Simulation summary

Compound  Space group  System  Functional  Remark  Result
Mg2CdZnO4  P-4m2  -  optPBE-vdW  -  cell volume per atom 13 Å^3/atom
W2TaMo3  #10  -  DFT (LDA)  -  ΔH_f -0.1 eV/atom
BTe  R-3m  -  r2SCAN+D4  -  calculated E_g^dir 2.733 eV
Na2CdGeS4  I-42m  -  DFT (r2SCAN)  -  bulk elastic modulus 34 GPa
Ta5Cr  P4/mmm  -  PET-OMat-S (machine-learned potential)  -  cell volume per atom 17 Å^3/atom
Te2SeSO8  #8  (010) in-plane biaxial strain of +1%  DFT-PBEsol  without LO-TO splitting  highest phonon wavenumber at q = 0 (without LO–TO splitting) 940 cm⁻¹
GeSbSe3  R3m  -  HSE03+SOC  -  average DOS within approximately ±0.2 eV of the Fermi level 0.634 states/eV per atom
CaAs2O6  P-31m  -  PET-OMat-S (machine-learned potential)  -  cell volume per atom 12 Å^3/atom
HfN  #194  keeping the NbN lattice  DFT (LDA)  -  average DOS within approximately ±0.2 eV of the Fermi level 0.276 states/eV per atom; ⟨v_F⟩ 5.779 10⁵ m/s
CsRbSbF5  #38  -  HSE06+BSE  -  exciton binding energy (lowest direct state) 1.576 eV; optical gap (lowest bright exciton) 4.602 eV; RI at 589 nm (incl. excitons) 1.662
N2S3O  #9  -  r2SCAN+D3(BJ)  -  minimum optical phonon frequency ω_min at the Γ point (imaginary modes negative) 58.58 cm⁻¹
Au4AgSn3  Pmm2  +2% uniaxial strain along [001]  PET-OMat-S (machine-learned potential)  -  minimum optical phonon frequency ω_min at the Γ point (imaginary modes negative) 23.16 cm⁻¹